Simulation summary

We ran RPBE on Mn on Ag's site next to a vacancy of Ag in Ag (space group Fm-3m) (in the lowest form on its migration path) and found that its site-projected magnetic moment at the solute, μ$_{solute}$ is 4.3 μ_B and its defect-induced change in total magnetic moment is 4.5 μ_B. We ran DFT-PBEsol on the point defect $\mathrm{Ge_{Fe}}$ in bcc Fe and found that its site-projected magnetic moment at the solute, μ$_{solute}$ is 0.0 μ_B and its defect-induced change in total magnetic moment is -2.9 μ_B.